DFT results

HSE12 run on GaAlBNAs2 (Cm) finished: cell volume per atom = 15.7 Å^3/atom
PET-MAD-S 1.6 (machine-learned potential) run on LuGeTe (P4/nmm) finished: bulk modulus = 58 GPa
PBE0 run on InAl3Sb4 (P3m1), +3% (11-20) biaxial strain finished: cell volume per atom = 32.0 Å^3/atom
DFT (r2SCAN) run on TiRh2Zn (P4/mmm) finished: density of states N(E) averaged over approximately E_F ± 0.2 eV = 0.269 states/eV per atom, average Fermi velocity = 2.793 10⁵ m/s, Drude plasma energy ħω_p averaged over directions = 2.421 eV, ω_p (basal plane) = 2.845 eV, orientationally averaged ρλ figure of merit = 36.04 10⁻¹⁶ Ω m², ρλ perpendicular to the c-axis = 27.08 10⁻¹⁶ Ω m²
DFT (LDA) run on PdTl2F6 (Fm-3m) (remark: doubtful: it includes the strain energy of another functional's geometry) finished: formation energy = -1.73 eV per atom
HISS run on Pd3Ag2AuO6 (P2/m) finished: theoretical energy gap = 0.00 eV
DD-r2SCANH run on w-BN (P63mc) finished: theoretical energy gap = 7.35 eV [lab value: BN (hexagonal, P63/mmc): band gap = 6.4 eV (approximate)]
PET-OMAD-S (machine-learned potential) run on Ca3AlN3 (P4/mmm), -1% uniaxial strain along [001] finished: cell volume per atom = 15.7 Å^3/atom
AM05 run on MgAgZn4Al6 (C2/m) finished: density of states N(E) averaged over approximately E_F ± 0.4 eV = 0.321 states/eV per atom
N12 run on Mg2SnO4 (C2/m) finished: ε_∞ (isotropic average) = 3.183, directionally averaged long-wavelength refractive index = 1.784
DFT (LDA) run on AgInCl4 (I-4) finished: electron effective mass = 0.40 m_e
PBEsol+DMFT run on MnCuAl2 (P4/mmm) finished: maximum dynamically screened moment of a d shell in the paramagnetic state = 2.122 Bohr magnetons, instantaneous d-shell moment (maximum over sites) = 2.645 Bohr magnetons
hybrid DFT (HSE06) run on MnZnP2O7 (C2) finished: magnetization M = 0.45 μB/atom
DFT (r2SCAN) run on MoTa2W3 (P2/m) finished: electron-phonon coupling parameter = 0.214, conduction-electron mean free path at 300 K = 19.40 nm
optB86b-vdW run on Pd10ZnHg (C2/m) finished: density of states N(E) averaged over approximately E_F ± 0.4 eV = 1.197 states/eV per atom
hybrid DFT (HSE06) run on LiHg2AlSe4 (I-4), +2% biaxial strain in the (110) plane finished: theoretical energy gap = 1.66 eV